Mn3Fe2W(PO4)6 in P1 by r²SCAN+U => m*h (17° off [101]) 4.2 m₀, hole effective mass at 17° from the normal to the ac plane 7.7 m₀, m*h (4° off [10−1]) 32 m₀
RbUOBr4 in C2/m by r²SCAN+rVV10 => net magnetization 0.00 μ_B/atom